First-principles data

compound, case, method, remark, "ICOHP_avg,before of retained Si–Si back bonds for surface Si that ends up bonded to 1 added F [eV]", "⟨ICOHP⟩ of intact Si–Si backbonds, after modification, surface Si with 1 added F [eV]"
"H-terminated Si(100)-(2×1), one H per dimer atom, after substituting F for 3.4 H per nm²", 1.18 nm² cell, r2SCAN+rVV10, from a provisional projection, -5.35, -5.48